First-principles data

compound & symmetry & theory & heat of formation [eV atom⁻¹] \\
\hline
In$_8$Te$_2$Se$_3$S$_3$ & P3m1 & PBE+D3(BJ) & -0.45 \\